the Pd7ZnSb2As2 (001) surface (I4/mmm, #139) (14.9-Å-thick slab) was studied in GAM, where its work function φ equals 4.51 eV. S substituting for Br in Ba2HgO2Br2 (C2/m) (1 in 8) was studied in HSE, where its calculated largest eigenvalue gap in the neighborhood of the Fermi level equals 2.093 eV, its calculated energy gap between occupied and unoccupied states equals 2.001 eV and its M_tot per cell equals 1 μB. Within LDA, the (11-20) surface of Mg2Ti4CN (P-3m1) (7.6 Å film) is found to have a work function φ of 3.36 eV. RhIn5 (I4/mcm, #140) was studied in OFR2, where its density of states N(E) averaged over approximately EF ± 0.4 eV equals 0.411 states/eV per atom.